Calculated properties

DFT-HSE06 gives cesium zirconium chloride (Cs2ZrCl8) (#12) a calculated VBM–CBM gap of 4.11 eV.